Computed values

Ga-on-Si substitution near the SiO2/polar Al0.25Ga0.75N interfaces, SiO2/Al0.25Ga0.75N interface #2 (N-polar, (000-1)), 1.2 Å on the amorphous SiO2 side, bonded to 1N+3O | HSE06 (remark: one site in one model; a metastable level; includes a wider rearrangement of the stack; involves a charge at which the stack's own anions bond to each other; this method missed its lab check) | transition level above valence band of Al0.25Ga0.75N (+1/0): 2.23 eV | transition level below conduction band of Al0.25Ga0.75N (+1/0): 1.49 eV | transition level above valence band of amorphous SiO2 (+1/0): 3.09 eV | transition level below conduction band of amorphous SiO2 (+1/0): 4.39 eV
oxygen vacancy near the Al2O3/Al0.25Ga0.75N(0001) interface, a-Al2O3 on Ga-face Al0.25Ga0.75N(0001), interface 1, 0.8 Å into the a-Al2O3, 2 Al + 1 Ga neighbours | r²SCAN (remark: one site in one model; a metastable level in HSE06; a lower structure may be missing; the same calculation in HSE06 missed its lab check) | transition level above valence band of Al0.25Ga0.75N (+2/+1): 1.61 eV
N dangling bond plus added F (two Si back-bonds) near the Si3N4/Al0.25Ga0.75N polar-face interfaces, 4.6 Å into amorphous Si3N4 from interface 2 (N face, (000-1), of Al0.25Ga0.75N) | HISS (remark: one site in one model; a lower structure may be missing; the passivant doesn't stay bonded at the defect; the defect moves or rebonds away from this site; the same calculation in HSE06 missed its lab check) | transition level above valence band of Al0.25Ga0.75N (-1/-2): 3.45 eV